First-principles data

Formula & Symmetry & Case & Theory & Remark & Result \\
\hline
W$_{3}$Ta & No. 71 & (1 0 0) slab, film thickness 9.5 Å & DFT-PBEsol & - & surface energy 4.22 J/m² \\
Tl2SiSe3 & P-1 & neutral Se vacancy (site 1 of 3), 36-atom cell, from the pure elements & DFT (LDA) & doubtful: it includes the strain energy of another functional's geometry & formation energy 2.01 eV \\
InHfSc$_{2}$ & No. 123 & (1 1 0) slab, film thickness 6.9 Å & DFT-r2SCAN & - & density of states within about 0.2 eV of the Fermi level 1.142 states/eV per atom \\
Sn3Si5 & P3m1 & - & DFT (LDA) & - & density of states within about 0.4 eV of the Fermi level 0.210 states/eV per atom \\